We ran r2SCAN with independent particles and r2SCANh's gap on SrTa6O16 [Cm, no. 8] (gap: own, wavelength: 589, thickness: 500) and found that its spread of the onset of absorption between polarisations is 0.13 eV, its absorption coefficient at 589 nm is 0.00 per μm, its limiting solar efficiency of a film 500 nm thick is 0.0 %, its electronic permittivity by independent particles is 4.57 and its Abbe number is 25.4.